| compound | space group | experiment | theory | result |
|---|---|---|---|---|
| MgBeSe2 | No. 115 | - | r2SCAN+D4 | CBM effective mass 0.45 m_e |
| FeP4 | C2221 | FeP4 (monoclinic, P21/c): band gap 0.32 eV (300 K, thermal gap, twice the resistivity activation energy, resistivity vs temperature) | HSE06 | calculated lowest direct band-gap energy E_dir 2.155 eV |